| Compound | Symmetry | Case | Functional | Remark | Density of states within about 0.2 eV of the Fermi level [states/eV per atom] | Spin polarisation near the Fermi level [%] | Largest spin moment on one atom [μB] |
|---|---|---|---|---|---|---|---|
| Mn6ZnSn | Pm | at 4 GPa | HISS | doubtful: the cells may be in different spin or electronic states, so their differences needn't come from the stated change | 0.309 | 5.01 | 3.997 |